Calculated properties

Q: What does DFT-LDA give for ScTaRuFe(110) in F-43m, cubic (6.6 Å film)?
A: The electronic DOS in a window of about ±0.2 eV centered on the Fermi energy is 1.073 states/eV per atom, the spin polarisation in the vicinity of the Fermi level is -22.50 % and the maximum site-projected spin moment is 0.862 Bohr magnetons.

Q: What does rev-vdW-DF2 give for Y5Te in P4/mmm?
A: The electronic DOS in a window of about ±0.2 eV centered on the Fermi energy is 1.514 states/eV per atom.

Q: What does r2SCAN meta-GGA give for the (010) surface of PdGaF6 in P-1 (11.2 Å film)?
A: The electronic DOS in a window of about ±0.2 eV centered on the Fermi energy is 0.469 states/eV per atom.

Task: estimate the DFT (PBEsol) result for the (010) surface of CuInGa3 in P21/m (7.8 Å film).
Answer: electronic DOS in a window of about ±0.2 eV centered on the Fermi energy 0.386 states/eV per atom